regular Si-O bond near the boundary between an amorphous HfO2 layer and its amorphous SiO2 underlayer (model 2), 0.7 Å into the amorphous SiO2 from interface 1, total charge 0, reaction: Si-O + H2 → Si-H + H-O; HSE06 (remark: one path at one site in one model; not checked against measurements); energy of the reaction-path starting point relative to the neutral site and H2 at infinite separation: -0.01 eV; ΔE_TS vs. neutral site + H2(g): 2.68 eV; FS energy referenced to the separated reactants, neutral site and gas-phase H2: 1.99 eV